Computed values

scalar-relativistic CCSD(T) run on free pair of neutral hydrogen and lanthanum atoms, energy: CM frame, scattering: classical, potential: repulsive part, state: lowest found (remark: not checked against measurements; less sure, as one determinant describes the pair poorly) finished: σMT(E = 3000 eV) = 0.0738 Å²